Compound & Space group & System & Method & Remark & Result \\
\hline
an interstitial O2 molecule in amorphous InGaZnO4 of low density (5.53 g/cm³) & - & at a site beside a void where it rests at charge 0 as a triplet O2 molecule, with O bonded to no metal, and O bonded to no metal & DD-PBE0 & a learned potential made the glass; not checked against measurements, and a related check on crystals missed; one site in one model & transition level below conduction band (0/-2) 1.00 eV \\
the reaction SiH3N(CH3)2* → SiH2N(CH3)2* + H* on Mo(321) & - & - & rev-vdW-DF2 & not checked against measurements & reaction energy (each species adsorbed separately) -0.75 eV \\
aqueous [Sb(H2SiO4)(OH)2(H2O)]⁻ & - & seesaw, singlet, ligand bound by 1 O, protonated at O ×2; ligand, in any protonation state: silicate & ωB97M-V/SMD//B3LYP-D4 with no outer waters & - & HOMO energy -9.441 eV; LUMO energy (may be a diffuse state) 0.805 eV; continuum solvation energy -337.9 kJ/mol; dipole moment (about the center of mass) 10.50 D \\
CoSi2 & Fm-3m & free-standing 1.24 nm thick (100) film, 9 atomic layers, both faces Si-terminated, with 7.1 F atoms/nm² adsorbed in an ordered layer on the top face & r²SCAN & - & height of F above the film's highest atom 1.55 Å; shortest distance from adsorbed F to Si 1.62 Å \\